* V6Mn5Ni in Immm: DFT-r2SCAN electric field gradient (EFG) V_zz at nickel nuclei 0.23 ×10²¹ V/m², asymmetry parameter η of the Ni EFG tensor 0.48, absolute value of the nuclear quadrupole coupling constant of nickel 0.905 MHz, highest pure quadrupole resonance frequency of nickel 0.470 MHz
* Pd4Zn2InSn in P4/mmm: DFT-r2SCAN electric field gradient (EFG) V_zz at palladium nuclei 0.52 ×10²¹ V/m², asymmetry parameter η of the Pd EFG tensor 0.49, absolute value of the nuclear quadrupole coupling constant of palladium 8.27 MHz, highest pure quadrupole resonance frequency of palladium 2.38 MHz, electric field gradient (EFG) V_zz at indium nuclei -0.50 ×10²¹ V/m², asymmetry parameter η of the In EFG tensor 0.00
* Hf3Ni4Ge4 in Immm: DFT-r2SCAN electric field gradient (EFG) V_zz at nickel nuclei 0.98 ×10²¹ V/m², asymmetry parameter η of the Ni EFG tensor 0.56, absolute value of the nuclear quadrupole coupling constant of nickel 3.82 MHz, highest pure quadrupole resonance frequency of nickel 2.01 MHz
* HfZrTiNi2Pd2As4 in Pm: DFT-r2SCAN electric field gradient (EFG) V_zz at hafnium nuclei -7.34 ×10²¹ V/m², asymmetry parameter η of the Hf EFG tensor 0.09, absolute value of the nuclear quadrupole coupling constant of hafnium 598 MHz, highest pure quadrupole resonance frequency of hafnium 128 MHz, electric field gradient (EFG) V_zz at zirconium nuclei 4.83 ×10²¹ V/m², asymmetry parameter η of the Zr EFG tensor 0.69
* Co2TeO3 in C2/c: r2SCAN+U electric field gradient (EFG) V_zz at cobalt nuclei 5.82 ×10²¹ V/m², asymmetry parameter η of the Co EFG tensor 0.94, absolute value of the nuclear quadrupole coupling constant of cobalt 59.1 MHz, highest pure quadrupole resonance frequency of cobalt 11.5 MHz, electric field gradient (EFG) V_zz at tellurium nuclei -115 ×10²¹ V/m², asymmetry parameter η of the Te EFG tensor 0.41
* Sc5Rh6Sn in Immm: DFT-r2SCAN electric field gradient (EFG) V_zz at tin nuclei 1.72 ×10²¹ V/m², asymmetry parameter η of the Sn EFG tensor 0.01
* Nb3Rh2In3 in P-62m: DFT-r2SCAN electric field gradient (EFG) V_zz at niobium nuclei 12.3 ×10²¹ V/m², asymmetry parameter η of the Nb EFG tensor 0.44, absolute value of the nuclear quadrupole coupling constant of niobium 95.3 MHz, highest pure quadrupole resonance frequency of niobium 15.6 MHz, electric field gradient (EFG) V_zz at rhodium nuclei 0.98 ×10²¹ V/m², asymmetry parameter η of the Rh EFG tensor 0.00
* C13H10INO4 in P-1: r2SCAN+rVV10 electric field gradient (EFG) V_zz at nitrogen nuclei -7.09 ×10²¹ V/m², asymmetry parameter η of the N EFG tensor 0.25, absolute value of the nuclear quadrupole coupling constant of nitrogen 3.50 MHz, highest pure quadrupole resonance frequency of nitrogen 2.84 MHz, electric field gradient (EFG) V_zz at iodine nuclei 115 ×10²¹ V/m², asymmetry parameter η of the I EFG tensor 0.15
* K2CAsPO7 in P21/m: DFT-r2SCAN electric field gradient (EFG) V_zz at arsenic nuclei -26.8 ×10²¹ V/m², asymmetry parameter η of the As EFG tensor 0.47, absolute value of the nuclear quadrupole coupling constant of arsenic 202 MHz, highest pure quadrupole resonance frequency of arsenic 105 MHz, electric field gradient (EFG) V_zz at phosphorus nuclei 5.03 ×10²¹ V/m², asymmetry parameter η of the P EFG tensor 0.78
* Rb2BeO2 in C2/m: DFT-r2SCAN electric field gradient (EFG) V_zz at beryllium nuclei 1.17 ×10²¹ V/m², asymmetry parameter η of the Be EFG tensor 0.51, absolute value of the nuclear quadrupole coupling constant of beryllium 1.50 MHz, highest pure quadrupole resonance frequency of beryllium 0.782 MHz
* C10H22N4S2 in P21/c: r2SCAN+rVV10 electric field gradient (EFG) V_zz at sulfur nuclei 21.0 ×10²¹ V/m², asymmetry parameter η of the S EFG tensor 0.03, absolute value of the nuclear quadrupole coupling constant of sulfur 35.3 MHz, highest pure quadrupole resonance frequency of sulfur 17.6 MHz
* Zr5CBi3 in P63/mcm: DFT-r2SCAN electric field gradient (EFG) V_zz at carbon nuclei -0.74 ×10²¹ V/m², asymmetry parameter η of the C EFG tensor 0.00, electric field gradient (EFG) V_zz at bismuth nuclei -34.9 ×10²¹ V/m², asymmetry parameter η of the Bi EFG tensor 0.73, absolute value of the nuclear quadrupole coupling constant of bismuth 356 MHz, highest pure quadrupole resonance frequency of bismuth 56.7 MHz
* Sc4SnSbO in Cmcm: DFT-r2SCAN electric field gradient (EFG) V_zz at oxygen nuclei 3.72 ×10²¹ V/m², asymmetry parameter η of the O EFG tensor 0.00, absolute value of the nuclear quadrupole coupling constant of oxygen 2.30 MHz, highest pure quadrupole resonance frequency of oxygen 0.691 MHz
* YCuGe in P63/mmc: DFT-r2SCAN electric field gradient (EFG) V_zz at yttrium nuclei -1.04 ×10²¹ V/m², asymmetry parameter η of the Y EFG tensor 0.00, electric field gradient (EFG) V_zz at copper nuclei 6.97 ×10²¹ V/m², asymmetry parameter η of the Cu EFG tensor 0.00, absolute value of the nuclear quadrupole coupling constant of copper 37.1 MHz, highest pure quadrupole resonance frequency of copper 18.5 MHz
* CuRhAsO6 in Cc: r2SCAN+U electric field gradient (EFG) V_zz at arsenic nuclei 2.74 ×10²¹ V/m², asymmetry parameter η of the As EFG tensor 0.26, absolute value of the nuclear quadrupole coupling constant of arsenic 20.6 MHz, highest pure quadrupole resonance frequency of arsenic 10.4 MHz
* LaGd3V4O16 in C222: DFT-r2SCAN electric field gradient (EFG) V_zz at lanthanum nuclei -2.48 ×10²¹ V/m², asymmetry parameter η of the La EFG tensor 0.11, absolute value of the nuclear quadrupole coupling constant of lanthanum 12.3 MHz, highest pure quadrupole resonance frequency of lanthanum 2.64 MHz
* ordered In0.5Ga0.5N in I-42d: DFT-r2SCAN electric field gradient (EFG) V_zz at indium nuclei 3.91 ×10²¹ V/m², asymmetry parameter η of the In EFG tensor 0.00, absolute value of the nuclear quadrupole coupling constant of indium 72.9 MHz, highest pure quadrupole resonance frequency of indium 12.2 MHz, electric field gradient (EFG) V_zz at gallium nuclei -1.26 ×10²¹ V/m², asymmetry parameter η of the Ga EFG tensor 0.00
* La2YMnS5 in Cmc21: DFT-r2SCAN electric field gradient (EFG) V_zz at yttrium nuclei -2.07 ×10²¹ V/m², asymmetry parameter η of the Y EFG tensor 0.56, electric field gradient (EFG) V_zz at manganese nuclei 6.48 ×10²¹ V/m², asymmetry parameter η of the Mn EFG tensor 0.29, absolute value of the nuclear quadrupole coupling constant of manganese 51.7 MHz, highest pure quadrupole resonance frequency of manganese 15.3 MHz
* C32H36Al2Cl2CrN2S2 in P-1: r2SCAN+rVV10 electric field gradient (EFG) V_zz at sulfur nuclei -22.4 ×10²¹ V/m², asymmetry parameter η of the S EFG tensor 0.75, absolute value of the nuclear quadrupole coupling constant of sulfur 37.6 MHz, highest pure quadrupole resonance frequency of sulfur 20.5 MHz, electric field gradient (EFG) V_zz at chlorine nuclei -8.19 ×10²¹ V/m², asymmetry parameter η of the Cl EFG tensor 0.22
* LaCu3Si in Cmcm: DFT-r2SCAN electric field gradient (EFG) V_zz at lanthanum nuclei -3.02 ×10²¹ V/m², asymmetry parameter η of the La EFG tensor 0.71, absolute value of the nuclear quadrupole coupling constant of lanthanum 15.1 MHz, highest pure quadrupole resonance frequency of lanthanum 3.06 MHz, electric field gradient (EFG) V_zz at silicon nuclei -1.95 ×10²¹ V/m², asymmetry parameter η of the Si EFG tensor 0.56
* La2Rh4AlSi3 in P-4m2: DFT-r2SCAN electric field gradient (EFG) V_zz at lanthanum nuclei 5.34 ×10²¹ V/m², asymmetry parameter η of the La EFG tensor 0.41, absolute value of the nuclear quadrupole coupling constant of lanthanum 26.6 MHz, highest pure quadrupole resonance frequency of lanthanum 5.60 MHz, electric field gradient (EFG) V_zz at aluminum nuclei -0.74 ×10²¹ V/m², asymmetry parameter η of the Al EFG tensor 0.00
* TaNbNiP in P21/m: DFT-r2SCAN electric field gradient (EFG) V_zz at phosphorus nuclei 0.84 ×10²¹ V/m², asymmetry parameter η of the P EFG tensor 0.59
* Rb2NaLiSe2 in Ibam: r2SCAN+rVV10 electric field gradient (EFG) V_zz at selenium nuclei 1.95 ×10²¹ V/m², asymmetry parameter η of the Se EFG tensor 0.34
* C6H13N3O2S in P-1: r2SCAN+rVV10 electric field gradient (EFG) V_zz at sulfur nuclei -20.1 ×10²¹ V/m², asymmetry parameter η of the S EFG tensor 0.34, absolute value of the nuclear quadrupole coupling constant of sulfur 33.8 MHz, highest pure quadrupole resonance frequency of sulfur 17.2 MHz